VZn3 [Pm-3m], no spin by r²SCAN => formation energy from the elements -0.08 eV/atom
FGaPt₂Se₅ [P2₁/m] by r2SCAN+rVV10 => formation energy from the elements -0.81 eV/atom
Ga3P4 [Cm] by r2SCAN+rVV10 => formation energy from the elements -0.41 eV/atom
BaCu₈STe₆ [Pm-3] by r²SCAN => formation energy from the elements -0.30 eV/atom
Br₂Fe₂S [C2/m] by r2SCAN+rVV10 => formation energy from the elements -0.61 eV/atom
C₃Ca₄ [C2/m] by r²SCAN => formation energy from the elements -0.07 eV/atom
C₃Nb₃Pd₄ [P4/nmm] by r²SCAN => formation energy from the elements -0.36 eV/atom
Bi₂Ge₂Mg [P3m1] by r2SCAN+rVV10 => formation energy from the elements -0.03 eV/atom
CuTiO₃ (copper titanate) [P1] by r2SCAN+U => formation energy from the elements -2.22 eV/atom
CoMn₃P₃ [Pnma] by r2SCAN+rVV10 => formation energy from the elements -0.56 eV/atom
CdZn4O5 [Pna21] by r²SCAN => formation energy from the elements -1.54 eV/atom
Pt₂Se₆SnV [P1] by r2SCAN+rVV10 => formation energy from the elements -0.46 eV/atom
BrF₄K₂NaSeZr [I4mm] by SCAN => formation energy from the elements -2.88 eV/atom
Bi₂CdHgLi₂ [P2₁/m] by r2SCAN+D4 => formation energy from the elements -0.27 eV/atom
SiNBr [Pbca] by rev-vdW-DF2 => formation energy from the elements -1.01 eV/atom
C₂CaO₆Sn [P2₁2₁2] by r²SCAN => formation energy from the elements -1.87 eV/atom